formula, case, theory, adsorbate-induced work function change [eV]
"Si2H6/Ir(111), clean surface", "coverage 0.98 per nm², reacted: split into Si2H2 (on Ir) and 4 × H (on Ir), 4 Si-H bonds opened", r2SCAN+rVV10, -0.97